First-principles data

DFT (r2SCAN) gives Ba₂ClF₃ (#164) a calculated smallest valence-to-conduction band separation at the same k-point of 6.54 eV.
r²SCAN+rVV10 predicts that V₂Mo₂O₁₁ (#2) has a ΔE_f of -2.26 eV/atom.
DFT (r2SCAN) gives rutile FeF₂ (#136) a maximum local magnetic moment of 3.39 Bohr magnetons, a μ_0M_s of 0.00 T and an E(lowest non-FM order) − E(FM) of -34 meV per magnetic atom. Measurements on FeF2 (P42/mnm) find an ordered moment of 4 μB (for Fe, 23 K). Measurements on FeF2 (amorphous) find a saturation moment per atom of 1.3 μB (film, approximate; saturated at high field, below 21 K, magnetization).
hybrid DFT (HSE06) gives Si(111) terminated with 2/3 H and 1/3 I an electron affinity of 4.30 eV.
DFT-PBEsol predicts that Ge2SiO6 (C2) (compare: mixture) has a band gap calculated with the PBEsol functional of 3.94 eV.
hybrid DFT (HSE06) predicts that delafossite CuTaN₂ (#166) has a calculated smallest valence-to-conduction band separation at the same k-point of 1.75 eV.
DFT (r2SCAN) gives LaNi₄Cd (#65) a net spin moment of 0.00 μB per atom.
DFT-PBE gives the (10-10) surface of ThTc2 (P63/mmc) a surface formation energy of 1.82 J/m^2.